First-principles data

[optB86b-vdW] hexagonal Ta2BS2 [P6_3/mmc, hexagonal]: ρ_calc = 8.73 g/cm3, E_hull (compound itself excluded from the hull) = 313 meV per atom, electronic density of states at the Fermi level N(EF) = 0.38 per eV per atom
[r²SCAN] orthorhombic HfGe [Pnma, orthorhombic]: ρ_calc = 11.51 g/cm3, E_hull (compound itself excluded from the hull) = 2 meV per atom, crystal binding energy relative to isolated atoms = 5.85 eV atom⁻¹, electronic density of states at the Fermi level N(EF) = 0.17 per eV per atom
[r2SCAN+U] Na2PbNiO4 [C2/c]: ρ_calc = 6.64 g/cm3, E_hull (compound itself excluded from the hull) = 22 meV per atom
[r²SCAN] cubic Ba4Zn4Sn18Ge [I-43m, cubic]: ρ_calc = 6.09 g/cm3, E_hull (compound itself excluded from the hull) = 1 meV per atom, crystal binding energy relative to isolated atoms = 3.13 eV atom⁻¹
[r²SCAN] FePdP [P-62m]: ρ_calc = 7.78 g/cm3, crystal binding energy relative to isolated atoms = 4.28 eV atom⁻¹, electronic density of states at the Fermi level N(EF) = 0.349 per eV per atom
[r2SCAN+rVV10] NbTe3Br [C2/c]: ρ_calc = 5.79 g/cm3, E_hull (compound itself excluded from the hull) = 39 meV per atom, crystal binding energy relative to isolated atoms = 3.67 eV atom⁻¹
[r²SCAN] orthorhombic Ba2BiAlTe3Se2 [Cmc2_1, orthorhombic]: ρ_calc = 5.64 g/cm3, E_hull (compound itself excluded from the hull) = 23 meV per atom, crystal binding energy relative to isolated atoms = 3.78 eV atom⁻¹
[r²SCAN] ZnHf2S4 [Fd-3m]: ρ_calc = 6.51 g/cm3, E_hull (compound itself excluded from the hull) = 52 meV per atom, crystal binding energy relative to isolated atoms = 5.21 eV atom⁻¹, electronic density of states at the Fermi level N(EF) = 0.45 per eV per atom
[r²SCAN] Li3Ti4SbO12 [R3]: ρ_calc = 4.36 g/cm3, E_hull (compound itself excluded from the hull) = 11 meV per atom, crystal binding energy relative to isolated atoms = 5.82 eV atom⁻¹
[r2SCAN+U+rVV10] monoclinic NaTi2BrCl8 [P2_1/m, monoclinic]: ρ_calc = 2.65 g/cm3, E_hull (compound itself excluded from the hull) = 11 meV per atom
[r²SCAN] rhombohedral rubidium tantalate [R3m, rhombohedral]: ρ_calc = 7.87 g/cm3, E_hull (compound itself excluded from the hull) = 21 meV per atom, crystal binding energy relative to isolated atoms = 6.28 eV atom⁻¹
[r2SCAN+rVV10] monoclinic Pt2Sn2TeS [P2_1, monoclinic]: ρ_calc = 10.23 g/cm3, crystal binding energy relative to isolated atoms = 4.71 eV atom⁻¹
[r²SCAN] Fe2OsBe2Si3 [P4/mmm]: ρ_calc = 8.02 g/cm3, E_hull (compound itself excluded from the hull) = 92 meV per atom, crystal binding energy relative to isolated atoms = 5.15 eV atom⁻¹, electronic density of states at the Fermi level N(EF) = 0.02 per eV per atom
[r2SCAN+rVV10] trigonal ZnHf4Se8 [P3m1, trigonal]: ρ_calc = 7.54 g/cm3, E_hull (compound itself excluded from the hull) = 79 meV per atom, crystal binding energy relative to isolated atoms = 5.21 eV atom⁻¹, electronic density of states at the Fermi level N(EF) = 0.35 per eV per atom
[r²SCAN] rhombohedral Mg3B4O [R-3m, rhombohedral]: ρ_calc = 2.87 g/cm3, E_hull (compound itself excluded from the hull) = 51 meV per atom, crystal binding energy relative to isolated atoms = 4.92 eV atom⁻¹, electronic density of states at the Fermi level N(EF) = 0.17 per eV per atom
[r²SCAN] cubic bismuth(III) oxide [Fd-3m, cubic]: ρ_calc = 8.54 g/cm3, E_hull (compound itself excluded from the hull) = 36 meV per atom, crystal binding energy relative to isolated atoms = 3.86 eV atom⁻¹; vs lab value: Bi2O3 (P21/c): cohesive energy = 1735.6 kJ/mol (298 K, standard enthalpy of atomisation); Bi2O3 (α, P21/c): density = 9.2 g/cm³ (directly measured density)
[GGA-PBEsol] romarchite (stannous oxide): ρ_calc = 6.51 g/cm3, E_hull (compound itself excluded from the hull) = -25 meV per atom, electronic density of states at the Fermi level N(EF) = 0.05 per eV per atom; vs lab value: density = 6.45 g/cm³ (tP4)
[r²SCAN] tetragonal ErGa6 [P4/nbm, tetragonal]: ρ_calc = 7.49 g/cm3, E_hull (compound itself excluded from the hull) = -6 meV per atom, electronic density of states at the Fermi level N(EF) = 0.16 per eV per atom
[r²SCAN] HgGaAlGeAs4 [Pc]: ρ_calc = 5.80 g/cm3, E_hull (compound itself excluded from the hull) = 43 meV per atom, crystal binding energy relative to isolated atoms = 3.03 eV atom⁻¹
[r2SCAN+rVV10] rhombohedral BiNF [R3m, rhombohedral]: ρ_calc = 9.13 g/cm3, E_hull (compound itself excluded from the hull) = 745 meV per atom, crystal binding energy relative to isolated atoms = 3.20 eV atom⁻¹, electronic density of states at the Fermi level N(EF) = 0.25 per eV per atom
[r²SCAN] orthorhombic Cu2Si3B2S10 [C222, orthorhombic]: ρ_calc = 3.07 g/cm3, E_hull (compound itself excluded from the hull) = 61 meV per atom, crystal binding energy relative to isolated atoms = 4.30 eV atom⁻¹
[r2SCAN+U] hexagonal GaMoO3 [P6_3/mmc, hexagonal]: ρ_calc = 6.33 g/cm3, E_hull (compound itself excluded from the hull) = -7 meV per atom
[r2SCAN+rVV10] Lu2SeS2 [Immm]: ρ_calc = 6.50 g/cm3, E_hull (compound itself excluded from the hull) = 4 meV per atom, crystal binding energy relative to isolated atoms = 5.86 eV atom⁻¹
[r²SCAN] orthorhombic Mn2CoB [Pnma, orthorhombic]: ρ_calc = 7.15 g/cm3, E_hull (compound itself excluded from the hull) = 181 meV per atom, crystal binding energy relative to isolated atoms = 4.51 eV atom⁻¹, electronic density of states at the Fermi level N(EF) = 0.55 per eV per atom
[r²SCAN] rhombohedral Mo2TcC [R-3m, rhombohedral]: ρ_calc = 9.64 g/cm3, E_hull (compound itself excluded from the hull) = 155 meV per atom, crystal binding energy relative to isolated atoms = 6.23 eV atom⁻¹, electronic density of states at the Fermi level N(EF) = 0.69 per eV per atom
[r²SCAN] CaTa2O6 [P-31m]: ρ_calc = 6.92 g/cm3, E_hull (compound itself excluded from the hull) = 45 meV per atom, crystal binding energy relative to isolated atoms = 7.11 eV atom⁻¹
[r2SCAN+rVV10] orthorhombic tin monoselenide [Pnma, orthorhombic]: ρ_calc = 6.10 g/cm3, E_hull (compound itself excluded from the hull) = 5 meV per atom, crystal binding energy relative to isolated atoms = 3.56 eV atom⁻¹; vs lab value: density = 6.18 g/cm³ (orthorhombic distorted rock salt, 300 K), cohesive energy = 619 kJ/mol (heats of formation)
[r²SCAN] Al3BC [P63/mmc]: ρ_calc = 2.75 g/cm3, crystal binding energy relative to isolated atoms = 4.78 eV atom⁻¹, electronic density of states at the Fermi level N(EF) = 0.115 per eV per atom
[r²SCAN] cubic Sn3As4 [P-43m, cubic]: ρ_calc = 5.54 g/cm3, E_hull (compound itself excluded from the hull) = 2 meV per atom, crystal binding energy relative to isolated atoms = 3.10 eV atom⁻¹
[r²SCAN] monoclinic Fe2PtSe9 [P2_1, monoclinic]: ρ_calc = 6.90 g/cm3, E_hull (compound itself excluded from the hull) = 72 meV per atom, crystal binding energy relative to isolated atoms = 3.35 eV atom⁻¹
[r²SCAN] tetragonal Sn2Ge [I4_1/amd, tetragonal]: ρ_calc = 5.54 g/cm3, E_hull (compound itself excluded from the hull) = 46 meV per atom, crystal binding energy relative to isolated atoms = 3.42 eV atom⁻¹, electronic density of states at the Fermi level N(EF) = 0.04 per eV per atom
[r²SCAN] cubic LuY6SbSe7 [F-43m, cubic]: ρ_calc = 5.85 g/cm3, E_hull (compound itself excluded from the hull) = 10 meV per atom, crystal binding energy relative to isolated atoms = 5.28 eV atom⁻¹, electronic density of states at the Fermi level N(EF) = 0.36 per eV per atom